Computed values

Compound	Symmetry	Case	Functional	Result
Ga2AlP2As	P3m1	+2% uniaxial strain along [1-100]	HSE06@PBE	calculated band gap 2.05 eV
BiCoO3	R3c	-	r2SCAN	calculated smallest direct gap 0.890 eV
MgZn5O6	P31m	-2.25% biaxial strain in the (0001) plane	LDA	hole mass (harmonic mean over directions) 0.574 m_e
Ti2Hf2CN3	Pmm2	-	PET-MAD-S 1.6 (machine-learned potential)	formation energy -1.76 eV/atom